compound	symmetry	functional	result
KHgF₃	R3̄c	DFT-r2SCAN	D_calc 5.68 g/cm^3; energy above the lowest-energy combination of other phases 16 meV/atom; cohesion energy 2.95 eV atom⁻¹
BeAl₂SiP₄	Pc	DFT-r2SCAN	D_calc 2.40 g/cm^3; energy above the lowest-energy combination of other phases 24 meV/atom; cohesion energy 4.22 eV atom⁻¹
AgAuSnTe₃	Cc	DFT-HSE06	D_calc 6.71 g/cm^3; energy above the lowest-energy combination of other phases 25 meV/atom
PbNiO3	R3c	r2SCAN+U	calculated band-gap energy 0.34 eV